At the PBEsol ΔSCF on r²SCAN+rVV10 geometries level, a C atom (in CH3S; bonded to 3 H and S) of reacted MeSH (split into CH3S (on Hf) and H (on O)) on bare monoclinic-phase HfO2 (-111) substrate (areal coverage of 0.76 per square nanometer) (remark: its lab check passed, but had no case like this; other products may be lower) shows an EB(C 1s) (adsorbate-free surface E_vac = 0, calibrated to one experimental line) of 290.12 eV.
According to r²SCAN ΔSCF on r²SCAN+rVV10 geometries, a C atom (in C8H21HfO4; bonded to 3 H and C; C-C 1.51 Å) of reacted Hf(OEt)4 (turned into C8H21HfO4 (with H from the slab, on Ru)) on H-covered Ru(0001) (θ = 1 ML, fcc sites) (areal coverage of 0.63 per square nanometer) (remark: its lab check passed, but had no case like this; other products may be lower; the hole is probably overscreened in this small cell) has a C 1s core-level binding energy relative to EF (calibrated against one experimental peak) of 285.35 eV.
At the HSE06 ΔSCF on r²SCAN+rVV10 geometries level, a C atom (bonded to 3 H and N; one of 4 alike) of intact adsorbed Zr(NEtMe)4 on non-crystalline Al2O3 carrying 7.2 OH per nm² of surface (areal coverage of 0.45 per square nanometer) (remark: its lab check passed, but had no case like this; one small patch, and a learned potential made the glass; the surface is metastable, as it has a lower form; at best metastable, as a reacted form is lower; a bond of the surface opens) shows an EB(C 1s) (adsorbate-free surface E_vac = 0, calibrated to one experimental line) of 290.56 eV.
At the PBEsol ΔSCF on r²SCAN+rVV10 geometries level, a C atom (in C2H5; bonded to 2 H and C, and to Ga of the surface; one of 2 alike) of reacted AlEt3 (split into C2H5Al (on Ga and N) and 2 × C2H5 (on Ga)) on bare, unpassivated (10-10) GaN (areal coverage of 1.01 per square nanometer) (remark: its lab check passed, but had no case like this; other products may be lower) shows an EB(C 1s) (adsorbate-free surface E_vac = 0, calibrated to one experimental line) of 288.74 eV.